Simulation summary

Task: estimate the r2SCAN result for trigonal LaPdSbO₆ (P3̄1c).
Answer: energy of formation -1.91 eV per atom

Q: What does r2SCAN give for monoclinic TaWSi₄ (C2/m)?
A: The energy of formation is -0.35 eV per atom.

Task: estimate the r2SCAN+rVV10 result for monoclinic PbHSe (P2₁/c).
Answer: energy of formation -0.36 eV per atom

Q: What does r2SCAN give for Na3AgF6 (P21/c)?
A: The energy of formation is -2.29 eV per atom.

Task: estimate the r2SCAN result for monoclinic La₈Co₄Au (C2/m).
Answer: energy of formation -0.09 eV per atom

Task: estimate the r2SCAN result for Hf4Cu2S (C2/m).
Answer: energy of formation -0.53 eV per atom

Q: What does r2SCAN+rVV10 give for monoclinic CsRbSnS₃ (C2/m)?
A: The energy of formation is -1.14 eV per atom.

Task: estimate the r2SCAN+rVV10 result for trigonal K₂HgSnSb₂ (P3m1).
Answer: energy of formation -0.39 eV per atom

Task: estimate the r2SCAN result for AgPO3 (Pnma).
Answer: energy of formation -1.65 eV per atom

Task: estimate the r2SCAN+rVV10 result for monoclinic C₆H₆CuIN₂O (P2₁/c).
Answer: energy of formation -0.19 eV per atom

Q: What does r2SCAN give for tetragonal La₂Pt₄Ga₃Sb (P4̄m2)?
A: The energy of formation is -1.05 eV per atom.

Task: estimate the r2SCAN result for MgAg7In2Sn2 (I4/mmm).
Answer: energy of formation 0.05 eV per atom

Q: What does r2SCAN+U give for nickelaustinite (CaNi(AsO₄)(OH))?
A: The energy of formation is -1.96 eV per atom.

Task: estimate the r2SCAN result for triclinic Pt₅Cu₃ (P1).
Answer: energy of formation -0.12 eV per atom

Q: What does r2SCAN+rVV10 give for trigonal Cs₃Ag₂BaCl₉ (P3̄m1)?
A: The energy of formation is -1.78 eV per atom.

Q: What does r2SCAN give for cubic Hf₂Rh₆C (Fm3̄m)?
A: The energy of formation is -0.76 eV per atom.

Q: What does r2SCAN give for hexagonal FeNi₆Pt (P6̄m2)?
A: The energy of formation is -0.06 eV per atom.

Task: estimate the r2SCAN+rVV10 result for monoclinic BaMgP₂ (Cm).
Answer: energy of formation -0.98 eV per atom

Task: estimate the r2SCAN+U result for Mg14NiVO16 (P4/mmm).
Answer: energy of formation -2.88 eV per atom

Task: estimate the r2SCAN+U result for orthorhombic Na₂AlVF₇ (Imma).
Answer: energy of formation -3.35 eV per atom

Task: estimate the r2SCAN result for tetragonal Mn₂P (P4/nmm).
Answer: energy of formation -0.55 eV per atom

Q: What does r2SCAN give for cubic YRhPdIn (F4̄3m)?
A: The energy of formation is -0.80 eV per atom.

Task: estimate the r2SCAN result for orthorhombic ScHf₂Pt₃ (Pmmn).
Answer: energy of formation -1.14 eV per atom

Task: estimate the r2SCAN result for monoclinic BiTaO₄ (Cm).
Answer: energy of formation -2.34 eV per atom